First-principles data

Crystal	Space group	Theory	m_h* (harmonic average over directions) [m₀]
SnGe3Si2N8	Pm	PBE	1.465